compound & space group & theory & V/N [Å³/atom] \\
\hline
NiIn5 & P4/mmm & MACE-MPA-0 (machine-learned potential) & 23.4 \\